Crystal  Space group  System  Method  Remark  Result
Rb2TeBr6  I4/m  -  rSCAN  -  calculated smallest direct gap 2.605 eV
Ca2Pd3Zn  R-3m  neutral Pd-on-Zn antisite, 24-atom cell, from the pure elements  LDA  doubtful: it includes the strain energy of another functional's geometry  formation energy 0.1 eV
BaGa$_2$Ge$_2$(100) surface  I4/mmm  17.8 Å film  WC  -  density of states within about 0.2 eV of the Fermi level 0.392 states/eV per atom
ScGeO  P4/nmm  Cl at the O position, 1 in 8  HSE  -  substitution energy 4.7 eV
Ca2PdNi3As4  P-4m2  Au substituting for Pd, 1 in 4  AM05  -  density of states within about 0.4 eV of the Fermi level 0.527 states/eV per atom
TiBi2  Fddd  (100) surface, 8.6 Å film  vdW-DF3-opt1  -  density of states within about 0.2 eV of the Fermi level 0.856 states/eV per atom
Ca3ZnO4  Pmn21  neutral O vacancy (site 2 of 3), 32-atom cell  AM05  -  calculated widest gap near the Fermi level 1.548 eV; calculated gap between filled and empty levels 1.548 eV
spinel nickel germanate  -  Zr at the Ni position, 1 in 8  HSE  doubtful: the moment doesn't fit the electron count, so bands are partly filled on this k-mesh  calculated widest gap near the Fermi level 0.303 eV; calculated gap between filled and empty levels 0.000 eV; net spin moment of the cell 12.25 μB; largest spin moment on one atom 1.730 μB
BaZn2Sb2  Pnma  K substituting for Ba, 25% K  r2SCAN+rVV10  -  calculated gap between filled and empty levels 0.000 eV
ZrSn2TeSSe4  Cm  -  HSE06+D3(BJ)  -  calculated band gap 0.0 eV
U2PtC2  I4/mmm  neutral U vacancy, 25-atom cell  r²SCAN  -  density of states within about 0.4 eV of the Fermi level 1.014 states/eV per atom; spin polarisation near the Fermi level 69.31 %; net spin moment of the cell 12.58 μB; largest spin moment on one atom 1.362 μB
CaMg$_2$Au$_2$  P4/mmm  -  r2SCAN+SOC  -  density of states within about 0.4 eV of the Fermi level 0.420 states/eV per atom
Ca3Pd2  R-3  -  vdW-DF-C09  -  density of states within about 0.4 eV of the Fermi level 0.422 states/eV per atom
SrMgSi(100) surface  Pnma  3.9 Å film  LDA  -  work function 3.2 eV
TiCo$_2$Al$_5$  I4/mmm  Ni at the Co position, 1 in 8  LDA  -  density of states within about 0.4 eV of the Fermi level 0.493 states/eV per atom
InGa$_4$As$_5$  Cm  neutral As-site vacancy (site 2 of 5), 30-atom cell, from the pure elements  r²SCAN  doubtful  formation energy 3.6 eV
Zr$_2$TiNb$_2$N$_5$(110) surface  I4mm  8.8 Å film  HSE12s  -  work function 2.5 eV
Al$_5$P$_2$Sb$_3$  I-4m2  -  HSE  -  calculated band gap 1.3 eV
Pb$_4$SnS$_5$(110) surface  C2/m  7.8 Å film  r2SCAN+rVV10+SOC  doubtful: it includes the strain energy of another functional's geometry  surface energy 0.5 J/m2
CsKMg$_2$SbAs  Imm2  -  DD-RSH-CAM  -  calculated band gap 1.9 eV
MoOBr$_4$  I4  N at the O position, 1 in 5  LDA  doubtful: it includes the strain energy of another functional's geometry  substitution energy 3.3 eV
Rh$_4$PdGa$_5$  P4/mmm  -  PET-OMat-S (machine-learned potential)  -  bulk modulus 164 GPa
FrAsSe$_3$(100) surface  P2$_1$  14.8 Å film  PET-MAD-S 1.6 (machine-learned potential)  -  surface energy 0.4 J/m2
TiV$_2$Ru(110) surface  F-43m  8.5 Å film  r2SCAN+SOC  -  density of states within about 0.2 eV of the Fermi level 1.178 states/eV per atom
Zr$_2$MnRh(110) surface  P4/mmm  11.3 Å film  HSE  doubtful: the run may have ended in a false, metastable or unconverged electronic or spin state  net magnetic moment 0.3 μB/atom
SnWMoS$_6$  -  neutral S-site vacancy (next to 1 Sn and 2 W) in a sheet, 27-atom cell  LDA  -  electron affinity 5.2 eV
Ga$_8$P$_3$As$_4$Sb  Pm  Sn at the As position (site 2 of 4), 1 in 8  r²SCAN  -  lattice constant a 6.980 Å; lattice constant b 3.972 Å; lattice constant c 13.37 Å; mean distance from the doped site to its 4 nearest neighbours 2.561 Å; change in volume per atom 1.558 %
Hf$_2$RhAl$_3$  R-3m  neutral Rh-on-Hf antisite defect, 24-atom cell  HISS  -  density of states within about 0.4 eV of the Fermi level 0.443 states/eV per atom
Li2BaGeO4  I-42m  (100) surface, 8.1 Å film  HSE  -  calculated smallest direct gap 4.396 eV
Sn$_3$PtS$_8$  R-3m  neutral Pt-on-S antisite defect (next to 3 Sn), 24-atom cell, from the pure elements  GAM  doubtful: it includes the strain energy of another functional's geometry  formation energy 1.2 eV
MgAg$_3$In$_3$  R-3  -  GGA-PBEsol  -  formation energy -0.1 eV/atom
LaSbP$_2$(010) surface  Cm  15.9 Å film  HSE  doubtful: the cells may differ in a second way, such as a distortion that only some of them made, so their differences needn't come from the stated change  calculated band gap 0.2 eV